Calculated properties

hybrid DFT (HSE06) gives Co on Si's site in Si2N2O (Cmc21) (charge -2, spin 3/2, about C1 symmetry, nucleus: Si with 1 O at 1.64 Å and 3 N at 1.64 to 1.74 Å, 2.98 Å from the atom with the most spin) (remark: the isotropic part lacks core polarization) an isotropic hyperfine constant a(²⁹Si) of -0.94 MHz and a ²⁹Si anisotropic HFCC A_aniso (A∥ = A_iso + 2A_aniso) of -0.51 MHz.